{"formula": "low-density amorphous InGaZnO4 (5.53 g/cm³)", "case": "O atom (bonded to 2 In and 2 Zn at 1.97 to 2.41 Å), defect-free, quenched sample 7", "xc": "r2SCAN", "remark": "such values missed their lab check; a learned potential made the glass", "nuclear quadrupole coupling constant C_Q of ¹⁷O [MHz]": -1.45, "EFG asymmetry parameter η": 0.78}